DFT results

We ran PBEsol at r2SCAN's lattice on the (O(C) + Sc(Si)) complex in 4H-SiC (4H polytype, charge -1, Cs symmetry, atom: the defect's O, with 2 Si and 1 Sc as neighbours) and found that its highest single-atom vibrational wavenumber with all other atoms frozen is 752 1/cm.